Simulation summary

According to HSE06, the point defect Fe_{Ge}⁰ in Fe₂GeLa₂Si (space group P4mm) (supercell size: 24 atoms) (remark: doubtful: the cells may be in different spin or electronic states, so their differences needn't come from the stated change) has a DOS within ~0.4 eV of EF of 0.418 states/eV per atom and a total magnetic moment per cell of 23.22 μB.